Relaxed structures from a DFT study of a free-standing 0.62 nm thick (110) film of Al2Sc (Fd-3m); 5 atomic layers, both faces Al-terminated

They can include metastable forms, forms that only their symmetry keeps from distorting, and reference structures, such as a clean host or a free molecule. Many lattices were held, and may come from another functional.

A film (10 Al and 4 Sc atoms), relaxed in PBEsol:
14
Lattice="5.3436 0 0 0 7.557 0 0 0 20.3" pbc="T T F"
Al 2.672 1.253 7.548
Al 0 4.415 7.548
Al 1.336 6.612 8.632
Al 4.008 6.612 8.632
Sc 0 1.828 8.837
Sc 2.672 3.84 8.837
Al 2.672 0.945 10.15
Al 0 4.723 10.15
Sc 0 0.062 11.463
Sc 2.672 5.606 11.463
Al 1.336 2.834 11.668
Al 4.008 2.834 11.668
Al 2.672 0.636 12.752
Al 0 5.032 12.752

A film (10 Al and 4 Sc atoms), relaxed in r2SCAN:
14
Lattice="5.3436 0 0 0 7.557 0 0 0 20.3" pbc="T T F"
Al 2.672 1.201 7.534
Al 0 4.467 7.534
Al 1.336 6.612 8.633
Al 4.008 6.612 8.633
Sc 0 1.839 8.796
Sc 2.672 3.829 8.796
Al 2.672 0.945 10.15
Al 0 4.723 10.15
Sc 0 0.05 11.504
Sc 2.672 5.617 11.504
Al 1.336 2.834 11.667
Al 4.008 2.834 11.667
Al 2.672 0.688 12.766
Al 0 4.98 12.766

A film (10 Al and 4 Sc atoms, net moment 0.7 μB), relaxed in r2SCAN:
14
Lattice="5.3436 0 0 0 7.557 0 0 0 20.3" pbc="T T F"
Al 2.672 1.2 7.535
Al 0 4.467 7.535
Al 1.336 6.612 8.634
Al 4.008 6.612 8.634
Sc 0 1.839 8.797
Sc 2.672 3.829 8.797
Al 2.672 0.945 10.15
Al 0 4.723 10.15
Sc 0 0.051 11.503
Sc 2.672 5.617 11.503
Al 1.336 2.834 11.666
Al 4.008 2.834 11.666
Al 2.672 0.689 12.765
Al 0 4.979 12.765
